We ran r²SCAN on CsLi2SbBr6 (R-3) (remark: without LO-TO splitting) and found that its maximum zone-center phonon frequency (no LO-TO splitting) is 259 1/cm. We ran r²SCAN on InGdPtGe2 (No. 119) (remark: without LO-TO splitting) and found that its maximum zone-center phonon frequency (no LO-TO splitting) is 231 1/cm. We ran PET-OMat-S (machine-learned potential) on Ta2NbCN2 (Pm) (+1.5% shear strain between [100] and [010]) (remark: without LO-TO splitting) and found that its maximum zone-center phonon frequency (no LO-TO splitting) is 709 1/cm. We ran HSE06 on antiperovskite Ni3ZnC (+0.8% isotropic strain within the (001) plane) and found that its mean atomic volume is 10.5 Å³ per atom. We ran LDA on PdZn2 (No. 164) and found that its D(E) averaged from about 0.2 eV below to about 0.2 eV above E_F is 0.346 states/eV per atom and its Fermi velocity averaged over the Fermi surface is 8.548 10⁵ m/s. When Cd2Al2O5 (Ima2) is calculated with SevenNet-l3i5 (machine-learned potential), the min. optical phonon freq. at Γ (imag. as negative) is -76.61 1/cm. When W2ZnO4 (Fd-3m) (-0.75% biaxial strain in the (111) plane) is calculated with vdW-DF3-opt2, the D(E) averaged from about 0.4 eV below to about 0.4 eV above E_F is 0.400 states/eV per atom. We ran HISS on Cs4Au2HCl (P2/m) and found that its elastic-constant Debye temperature T_D is 99.59 K. When Zn2GeSiN4 (No. 82) ((001) biaxial strain, ε_∥ = -3%, ε_⊥ = 0) is calculated with r²SCAN, the calculated band-gap energy is 3.46 eV. When TaVNi6 (No. 65) is calculated with HSE06, the mean atomic volume is 11.4 Å³ per atom. When ZrSnO4 (No. 65) is calculated with GW (G0W0@HSE06), the calculated band-gap energy is 4.45 eV. When W2TiMoTe8 (P-6m2) is calculated with r2SCAN+rVV10, the mean atomic volume is 26.2 Å³ per atom. When Zn2Mg2SeTe3 (No. 160) (-2% [11-20] uniaxial strain) is calculated with PBEsol (remark: without LO-TO splitting), the maximum zone-center phonon frequency (no LO-TO splitting) is 291 1/cm. When TiVC (No. 65) is calculated with HSE06 (remark: doubtful: it includes the strain energy of another functional's geometry), the E_form is -0.70 eV/atom. When chalcopyrite-type CuPN2 (+2.25% [110] uniaxial strain) is calculated with PET-OMat-S (machine-learned potential), the mean atomic volume is 9.9 Å³ per atom. When Sn3Ge4C (No. 156) (external pressure of 6 GPa) is calculated with BEEF-vdW, the D(E) averaged from about 0.2 eV below to about 0.2 eV above E_F is 0.123 states/eV per atom. When BaRhGe3 (No. 107) is calculated with PBEsol, the ρλ product along [001] is 16.50 10⁻¹⁶ Ω m². We ran PBEsol on HSE06 bands + spin-orbit coupling on MgInAlO4 (R3m) and found that its orientation-averaged electron mobility at 300 K is 216.9 cm² V⁻¹ s⁻¹, its ab-plane electron mobility μ_e at T = 300 K is 244.7 cm² V⁻¹ s⁻¹ and its μ_e along c at 300 K is 161.4 cm² V⁻¹ s⁻¹. When Cu2InAlSe3S (P1) is calculated with LDA, the mean atomic volume is 21.3 Å³ per atom. We ran PBEsol on Fe2P-type Pd2Ge ((0001) biaxial strain, ε_∥ = +3%, ε_⊥ = 0) (remark: without LO-TO splitting) and found that its maximum zone-center phonon frequency (no LO-TO splitting) is 205 1/cm. When NiAs-type SnCu is calculated with PET-OMAD-S (machine-learned potential) (remark: without LO-TO splitting), the maximum zone-center phonon frequency (no LO-TO splitting) is 233 1/cm. When Zr2RuCo3 (No. 166) is calculated with vdW-DF, the D(E) averaged from about 0.2 eV below to about 0.2 eV above E_F is 1.151 states/eV per atom. When InAlSe2 (No. 2) is calculated with HSE06, the conduction-band effective mass is 0.36 m0. When CsKCd2SPo2 (No. 8) (+3.6% isotropic strain within the (001) plane) is calculated with HSE06, the cell parameter a is 15.48 Å, the lattice constant b is 4.894 Å, the c is 8.756 Å, the crystallographic density D_x is 5.094 g cm⁻³, the mean NN distance is 2.891 Å and the distance from sulfur to the closest atom in its first coordination shell is 2.527 Å. When Sn2GeSi9 (P3m1) (+1.2% uniaxial strain along [0001]) is calculated with PBEsol+SOC, the D(E) averaged from about 0.4 eV below to about 0.4 eV above E_F is 0.138 states/eV per atom. We ran HSE06 on Sn2PtS6 (No. 162) and found that its calculated band-gap energy is 2.40 eV. When Co2CuSi2 (No. 127) is calculated with HSE06 (remark: doubtful: it includes the strain energy of another functional's geometry), the E_form is -0.21 eV/atom. We ran revTPSS on Cd4SSe3 (No. 6) (+1.6% isotropic strain within the (001) plane) and found that its calculated E_g (direct) is 0.768 eV. When Ga4AlAs5 (No. 160) is calculated with PBEsol, the min. optical phonon freq. at Γ (imag. as negative) is 42.84 1/cm. When AlAsGeSe (P3m1) (on the lattice of AlAsSiSe) is calculated with DD-RSH-CAM, the calculated band-gap energy is 1.60 eV. When Hf3TaPd2Sb6 (Fmm2) is calculated with PBEsol, the B_0 is 121 GPa. We ran PBEsol on InSbO4 (No. 141) and found that its calculated E_g (direct) is 0.706 eV.